Computed values

formula; system; method; remark; principal ⁶⁹Ga hyperfine value (smallest in size) [MHz]; principal ⁶⁹Ga hyperfine value (middle in size) [MHz]; principal ⁶⁹Ga hyperfine value (largest in size) [MHz]
wurtzite gallium nitride; aluminum replacing gallium neighboring cadmium replacing gallium (AlGa–CdGa), charge 0, spin 1/2, about Cs symmetry, nucleus: Ga with 4 N at 1.93 to 1.95 Å, 1.94 Å from the atom with the most spin, mean of 2 alike; HSE06; the isotropic part lacks core polarization; -90.9; -94.9; -95.3